{"formula": "In2O3", "sg": "Pbcn", "xc": "r2SCAN", "energy difference ΔE with respect to the Ia-3 phase [meV/atom]": 38.93}